Calculated properties

Within DFT (r2SCAN), CaCu4O6Sr (P21/m) is found to have a density of 5.041 g/cm³, a mean distance to the nearest neighbour of 1.929 Å, a lattice constant a of 3.593 Å, a β of the conventional cell of 91.67 ° and a mean distance from the Sr site to its 6 nearest neighbours of 2.526 Å.
Ge5Ni2Pt3Ti5 (C2) was studied in evGW@r²SCAN, where its calculated smallest direct gap equals 1.226 eV.
Ba3Ge2Hg4 (C2/m) was studied in DFT-LDA, where its density of states within about 0.2 eV of the Fermi level equals 0.409 states/eV per atom.
Cu5Sn (Cmmm) (at 16 GPa) was studied in DFT (PBEsol), where its density of states within about 0.2 eV of the Fermi level equals 0.268 states/eV per atom.
TaMn2B4 (Immm) was studied in RPA@PBEsol (remark: doubtful: it includes the strain energy of another functional's geometry), where its energy of formation equals -0.57 eV/atom.
Within DFT (r2SCAN), O12WY6 (R-3) (under an applied pressure of 8 GPa) is found to have an onset of strong absorption (10 per μm) of 4.064 eV, a reflectance at 589 nm of 13.63 %, a refractive index at 589 nm of 2.171, an extinction coefficient at 589 nm of 0.000, a refractive index at 193 nm of 2.398 and an extinction coefficient at 193 nm of 0.322.
Within DFT (r2SCAN), InLi8 (I4/mmm) is found to have a calculated band gap of 0.00 eV.
Within hybrid DFT (HSE06), Hf2S8TaV (P3m1) (remark: doubtful: it includes the strain energy of another functional's geometry) is found to have an energy of formation of -1.36 eV/atom.
AgC2Na (P42/mmc) was studied in PET-OMAD-S (machine-learned potential), where its volume equals 21.2 Å³/atom.
Within DFT (PBEsol), AuC2GeHf4 (P-6m2) (biaxially strained by +3% in the (0001) plane, cell otherwise fixed) is found to have a density of states within about 0.2 eV of the Fermi level of 0.469 states/eV per atom, an energy relative to the unstrained cell of 32.82 meV/atom and a mean in-plane stress, positive in tension of 10.40 GPa.
C12H12Cl12 (P-1) was studied in optPBE-vdW (remark: doubtful: it includes the strain energy of another functional's geometry), where its energy of formation equals -0.22 eV/atom.
Within DFT (r2SCAN), Mg2SSe (C2/c) is found to have an energy relative to the Pmmn order of 0.269 meV/atom.